Calculated properties

r2SCAN+rVV10 run on C5H8N6OS2 (P-1) finished: electron mass (at 3° from a) = 3.3 m_e, electron mass (at 2° from [01−1]) = 14 m_e
r2SCAN run on ZrCoAl₃ intermetallic (No. 62) finished: colour CIELAB (L*) = 73, colour CIELAB (a*) = 1, colour CIELAB (b*) = -2, colour CIELAB (C*) = 2
r2SCAN+U shifted to the HSE06 gap run on K₂Cr(CO₃)(PO₄) (No. 11) finished: onset of direct absorption at 1 per μm = 4.94 eV, calculated onset above band gap = 0.21 eV, onset of direct absorption at 10 per μm = 5.53 eV, direct absorption at 589 nm = 0.00 per μm, efficiency of an ideal solar cell 0.5 μm thick by direct absorption = 0.0 %
r2SCAN run on CeMg₂TiN₄ (cerium magnesium titanium nitride) (No. 31) finished: hole mass (along c) = 0.44 m_e, hole mass (along a) = 5.2 m_e, hole mass (along b) = 7.3 m_e
r2SCAN run on LaRu2SbN (Cmcm) finished: field gradient Vzz (N) = -3.21 ×10²¹ V/m², field gradient's asymmetry (N) = 0.55, quadrupole coupling size (N) = 1.58 MHz, highest NQR line (N) = 1.41 MHz
r2SCAN run on La2Zn3Al6 (P-62m) finished: plasma frequency = 3.36 eV, rms Fermi velocity = 5.53 ×10⁵ m/s, resistivity times mean free path = 25.2 ×10⁻¹⁶ Ω m², lowest plasma frequency = 2.87 eV, highest plasma frequency = 4.18 eV, resistivity times mean free path along best axis = 16.5 ×10⁻¹⁶ Ω m²
r2SCAN run on Pd2PtCu4 (Immm) finished: states at the Fermi level per eV per atom of its element (Pd 4d) = 0.41, states at the Fermi level per eV per atom of its element (Pt 5d) = 0.40, states at the Fermi level per eV per atom of its element (Cu 3d) = 0.13
r2SCAN run on NiSi3 (P21/m) finished: states at the Fermi level = 0.28 per eV per atom
r2SCAN+U+rVV10 run on K₅VI₈ (potassium vanadium iodide) (No. 65) finished: energy above hull = 50 meV/atom, density = 3.24 g/cm³, formation energy with spin-orbit coupling = -1.314 eV/atom
r2SCAN run on CaNiAsN (P4/nmm) finished: electrons per atom (filled shells, Ni 3d) = 8.9, band centre from the Fermi level (filled shells, Ni 3d) = -2.64 eV, electrons per atom (filled shells, As 4s) = 1.5, band centre from the Fermi level (filled shells, As 4s) = -12.57 eV, electrons per atom (filled shells, As 4p) = 3.4, band centre from the Fermi level (filled shells, As 4p) = -4.99 eV
r2SCAN run on SrNiS2 (P4/nmm) finished: electrons per atom (filled shells, Ni 3d) = 8.6, band centre from the Fermi level (filled shells, Ni 3d) = -2.39 eV, electrons per atom (filled shells, S 3p) = 5.0, band centre from the Fermi level (filled shells, S 3p) = -3.44 eV
r2SCAN run on Y₅Ge₂Sb (No. 140) finished: bulk modulus = 65 GPa
r2SCAN run on Na₂Mg₃F₈ (sodium magnesium fluoride) (No. 12) finished: calculated least direct gap = 7.80 eV
r2SCAN run on NbZn₂ intermetallic (No. 194) finished: permittivity at 633 nm (ε1) = -3.4, permittivity at 633 nm (ε2) = 20
r2SCAN + spin-orbit coupling run on Y₂Ti₂O₇ (yttrium titanium oxide) (No. 12) finished: valence spin splitting = 0.00 meV, valence spin splitting coefficient α = 0.00 eV Å, conduction spin splitting = 0.00 meV, conduction spin splitting coefficient α = 0.00 eV Å
r2SCAN+rVV10 shifted to the HSE06 gap run on K2CuAsCl6 (C2) finished: calculated onset above band gap = 0.76 eV, onset of direct absorption at 10 per μm = 3.07 eV, direct absorption at 589 nm = 0.00 per μm, efficiency of an ideal solar cell 0.5 μm thick by direct absorption = 4.0 %